Computed values

hybrid DFT (HSE06) run on tetragonal ordered Hg₀.₅Cd₀.₅Te (100) (P-4m2, no. 115), HgTe termination above CdTe, from the bulk band edges finished: EA = 4.8 eV